DFT results

Ga₂CuRu (space group Fm3̄m); SCAN; volume: 13.2 Å³ per atom
HfSi₇ (space group Fm3̄m); DFT (r2SCAN); near-Fermi-level density of states (DOS, window half-width ≈ 0.2 eV): 0.350 states/eV per atom
GeO₂ (space group I4₁/amd); sX-LDA; calculated energy gap: 4.29 eV [experiment: GeO2 (amorphous): optical gap = 5.6 eV (absorption edge, fused glass)]
Heusler SnFe₂Ti (space group Fm3̄m); rSCAN (remark: doubtful: the run may have ended in a false, metastable or unconverged electronic or spin state); formation energy per atom: -0.10 eV/atom
Ga3NAs2 (space group P3m1); PET-OMat-S (machine-learned potential) (remark: without LO-TO splitting); highest optical phonon frequency at Γ: 535 1/cm
In₂Al₂AsBi₃ (space group P3m1); PET-MAD-S 1.6+D3(BJ) (machine-learned potential); volume: 32.2 Å³ per atom
Al2Ga2S5Se (space group C2); DFT-PBEsol; transverse sound velocity v_t of the polycrystalline aggregate: 3.220 km s⁻¹; Debye temperature (elastic): 408.6 K
Al₄YSr (space group I4̄m2); WC; calculated energy gap: 0.00 eV
Ga₂AgLa (space group R3̄m); DFT (r2SCAN); basal-plane resistivity scaling figure of merit (ρ_0λ): 14.66 10⁻¹⁶ Ω m²; ρ × λ parallel to the c axis: 22.60 10⁻¹⁶ Ω m²
MoLi₂NaF₆ (space group R3̄), under uniaxial strain of +3% in the [0001] direction, other dimensions fixed; hybrid DFT (HSE06); wavenumber of the lowest-lying optical phonon at the Brillouin zone centre (negative if imaginary): 93.35 1/cm
TiAgKRbOF₅ (space group Imm2); DFT (r2SCAN); volume: 16.0 Å³ per atom
Sn2Ge2SSe3 (space group R3m); vdW-DF-cx (remark: doubtful: the gap is so narrow that the bands may be inverted); direction-averaged hole mass m_h (harmonic mean): 0.345 m₀
CuPO₄ (space group I4̄); DFT (r2SCAN) (remark: without LO-TO splitting); highest optical phonon frequency at Γ: 983 1/cm
SnPb₅S₅Te (space group P3m1), under biaxial strain of -2% in the (112̄0) plane; r2SCAN+rVV10; calculated energy gap: 0.00 eV
NiRu₅ (space group P6̄m2); DFT (r2SCAN); wavenumber of the lowest-lying optical phonon at the Brillouin zone centre (negative if imaginary): 81.60 1/cm
AlAg₂ (space group I4/mmm); vdW-DF3-opt2; volume: 16.5 Å³ per atom